rev-vdW-DF2 with HSE06 band edges gives Pt incorporated on the Hf sublattice in HfZrO4 (space group Cmmm, #65) (each chemical potential set to the energy per atom of the pure element) (remark: not checked against measurements) a formation energy with Fermi level in mid gap of 9.42 eV and a most stable charge with Fermi level in mid gap of 0.00 e.